Calculated properties

Within optPBE-vdW, GaGeS (R-3m, no. 166) is found to have a volume of 23.5 Å³ per atom.